Calculated properties

1. KAg3Se2 (C2/m), (110) surface, 8.5 Å film: GGA-PBE EA 3.1 eV
2. (110)-oriented beta-lithium antimonide surface, 4.6 Å thick: HSEsol EA 2.7 eV; vs experiment: Li3Sb (hexagonal, P63/mmc): electron affinity = 2.9 eV (n-type photocathode)
3. rutile SnO2 (P42/mnm), (100) surface, 11.9 Å film: r²SCAN EA 6.4 eV; vs experiment: SnO2 (P42/mnm): electron affinity = 4.8 eV
4. (0001)-oriented α-quartz germania surface (P3221), 9.6 Å thick: LDA EA 5.2 eV